We ran r²SCAN on LaNi3In2 (space group P6/mmm, hexagonal) and found that its magnetic moment is 0.00 Bohr magnetons per atom.